At the GGA-PBE level, Cl substituting for Se in BaCu2Se2 (space group I4/mmm) (1 in 10) shows a mean distance from the doped site to its 4 nearest neighbours of 3.242 Å and a change in volume per atom of 4.310 %. According to r²SCAN, gallium substituting for silicon (site 1 of 2) in 4H-silicon carbide (on 1 of 16 sublattice sites) (remark: doubtful) has a mean distance from the doped site to its 4 nearest neighbours of 1.995 Å. According to GGA-PBE, gallium substituting for silicon (site 3 of 5) in SnSi5C6 (space group P3m1) (20% Ga-doped) (remark: doubtful) has a mean distance from the doped site to its 4 nearest neighbours of 2.056 Å and a change in volume per atom of 3.665 %. According to GGA-PBEsol, tellurium substituting for iodine in Cu3AgI4 (space group P-43m) (12.5% Te-doped) (remark: doubtful) has a mean distance from the doped site to its 4 nearest neighbours of 2.533 Å and a change in volume per atom of -0.524 %. At the GGA-PBE level, antimony substituting for niobium in niobium carbide (space group F-43m) (on 1 of 16 sublattice sites) (remark: doubtful) shows a mean distance from the doped site to its 4 nearest neighbours of 2.164 Å. At the LDA level, aluminum substituting for silicon in TaSi3Ge4 (space group P-43m) (16.7% Al-doped) shows a mean distance from the doped site to its 4 nearest neighbours of 2.469 Å and a change in volume per atom of 0.758 %. According to r²SCAN, C substituting for N (site 3 of 4) in ScIn3N4 (space group Pm) (12.5% C) (remark: doubtful: the cells may be in different spin or electronic states, so their differences needn't come from the stated change) has a mean distance from the doped site to its 4 nearest neighbours of 2.180 Å. At the GGA-PBEsol level, F substituting for O (4-fold site) in InCu7O4 (space group P2/m) (1 in 8) shows a mean distance from the doped site to its 4 nearest neighbours of 2.439 Å and a change in volume per atom of -0.163 %. At the GGA-PBEsol level, silver substituting for silicon (site 2 of 3) in silica (space group C2) (on 1 of 8 sublattice sites) shows a mean distance from the doped site to its 4 nearest neighbours of 1.954 Å and a change in volume per atom of -3.490 %. According to GGA-PBEsol, hydrogen substituting for carbon in Si4GeC3 (space group P-43m) (8.33% H-doped) has a mean distance from the doped site to its 4 nearest neighbours of 2.235 Å and a change in volume per atom of -0.405 %.